Computed values

## Cd-substituted perovskite BaTiO3 (1 Cd on Ba sites per 8 formula units), stress-free, space group Amm2, pseudocubic axes a ≤ b ≤ c
DFT (LDA) results
remark: the same calculation in r2SCAN+rVV10 missed its lab check; functionals give different space groups; the cell is polar, so this may be a frozen ferroelectric's response; one mode may be slightly unstable
frequency of the soft mode polarized along a: 61 cm⁻¹
soft-mode wavenumber along b: 39 cm⁻¹
soft phonon frequency for polarization along c: 39 cm⁻¹
soft-mode share of the a-axis lattice permittivity: 0.83
fraction of the b-axis ionic permittivity due to the soft mode: 0.29
soft-mode fraction of the ionic dielectric constant along c: 0.29

## interfacial Pd in the Mo(110)/Ti-TiN(111) coincidence interface (Ti-terminated TiN), solute coverage 1 atom per 0.98 nm², 14:13 coincidence cell, 0.8° rotation, TiN strained 0.2% and -2.7%
DFT-PBEsol results
remark: the same calculation in r2SCAN missed its lab check; an idealized interface, with no sites tried inside the TiN
change in ideal work of separation per segregant atom, Rice-Wang thermodynamic model, segregant on the TiN fracture surface (negative if embrittling): -0.59 eV

## hydrolytic Si–N scission mediated by aqueous H2SO4 in a Si(NHSiH3)2F-NHSiH3 cluster representing silicon nitride, associative mechanism, not the lowest pathway located, 3 additional explicit waters, preformed etchant complex at 1 mol/L
LC-ωPBE-D3(BJ)/SMD//B3LYP-D4 results
remark: this method missed its lab check; rough, as a constrained structure stands in for a saddle; ωB97M-V's Si-N barriers are far below those from measured etch rates
Gibbs free energy barrier at 25 °C (largest rise from the reactants or any preceding minimum): 40.8 kJ/mol

## α-cristobalite SiO2(101) with a single-silanol surface concentration of 4.9 × 10¹⁴ cm⁻², reaction O-SiH2(NEt2)* + N2H4 → O-SiH2(NHNH2)* + HNEt2 (co-reactant's ligand exchange; following O-H* + SiH2(NEt2)2 → O-SiH2(NEt2)* + HNEt2; the grafted Si is bonded to one O of the surface), periodic cell with a 1.63 nm² cross section
HSE06-D3(BJ)//r²SCAN+rVV10 results
remark: not checked against measurements; the by-product is still bonded
ΔE_rxn from separated reactants to products still adsorbed on the surface: -0.11 eV
energy change on desorption of the product molecule (adsorbed → gas): 0.21 eV

## reaction Si3H8* → SiH3SiH2* + SiH3* on Si-terminated PtSi(011) (axes b < a < c) precovered with 6.3 Cl per nm², simulation cell of 1.58 nm² in the surface plane
harmonic transition-state theory on r²SCAN+rVV10//rev-vdW-DF2 results
remark: the same calculation in rev-vdW-DF2 missed its lab check on clean surfaces' barriers
200 °C forward rate constant, log10(k/s⁻¹): -9.5
300 °C forward rate constant, log10(k/s⁻¹): -5.9
400 °C forward rate constant, log10(k/s⁻¹): -3.3
log10(s_r) at 300 °C, with s_r the reactive sticking coefficient without blocking by the layer: -19.6

## otherwise hydrogen-terminated Si(110) surface, band of the bend of SiH bonded to three Si (8 modes per cell) beside the reacting site before the step SiCl4(g) → SiCl3* + Cl* (at two bonded surface atoms (bare Si and bare Si)), lateral cell size 1.3 nm²
r²SCAN+rVV10 results
intensity-weighted mean harmonic frequency: 626 cm⁻¹
harmonic vibrational frequency upon H-to-D isotopic substitution: 466 cm⁻¹

## Mo at the Σ27 (115)[1-10] symmetric tilt grain boundary in fcc Cu, substituting for Cu, 1.0 solute atoms per nm²
r²SCAN + Landauer transport results
remark: this method missed its lab check on pure metals' clean boundaries; may depend on the cell's size; what a magnetic solute adds depends strongly on the functional; the functionals differ on the solute's moment; may not be converged; the boundary changed form in its last relaxation
increase in resistance-area product over the clean boundary: 0.244 fΩ m²
area-normalized resistance: 0.365 fΩ m²
average electron reflection coefficient: 29.2 %
Landauer conductance per unit cross-sectional area: 0.7997 ×10¹⁵ S/m²

## amorphous indium gallium zinc oxide with an atomic ratio of In:Ga:Zn = 1:1:4, Zn atom (bonded to 4 O at 1.92 to 2.06 Å), defect-free, melt-quenched sample 6
HSE06 on r²SCAN geometries results
remark: such values missed their lab check; a learned potential made the glass
⁶⁷Zn C_Q: 18.3 MHz